{"formula": "Sr2CuGeSi2", "sg": "No. 69", "xc": "r²SCAN", "calculated energy gap [eV]": 0.00}
{"formula": "RbIO2Cl2", "sg": "No. 63", "xc": "r2SCAN+rVV10", "calculated energy gap [eV]": 3.75}
{"formula": "Sc4Co3Pt", "sg": "No. 166", "xc": "r²SCAN", "calculated energy gap [eV]": 0.00}
{"formula": "RbLiPbBr4", "sg": "No. 11", "xc": "HSE06", "calculated energy gap [eV]": 4.31}
{"formula": "Rb2CeNpS6", "sg": "No. 225", "xc": "HSE06", "calculated energy gap [eV]": 0.80}
{"formula": "KZn2Cl5", "sg": "P21/m", "xc": "r2SCAN+rVV10", "calculated energy gap [eV]": 4.82}
{"formula": "Cs4Nb3Si4O17", "sg": "C2/m", "xc": "HSE06", "calculated energy gap [eV]": 0.82}
{"formula": "VRhPd", "sg": "I4mm", "xc": "r²SCAN", "calculated energy gap [eV]": 0.00}